DFT results

Calculations on an O atom (bonded to 1 In, 1 Ga and 1 Zn; 2.93 Å from the defect) at an O vacancy holding one H (charge -1; as H on metal; the missing O was bonded to 3 In and 1 Ga; nearest metals Zn at 1.4 Å, In at 1.8 Å, In at 2.3 Å, Ga at 3.0 Å and Ga at 3.5 Å) in low-density amorphous InGaZnO₄ (5.53 g/cm³) with LAK on r²SCAN geometries (remark: such values missed their lab check; a learned potential made the glass; metals trap two of the electrons, and in HSE06 such forms are almost never as stable as charge +1; includes a lasting rearrangement of the glass) yield a quadrupole coupling C_Q of ¹⁷O of 4.11 MHz.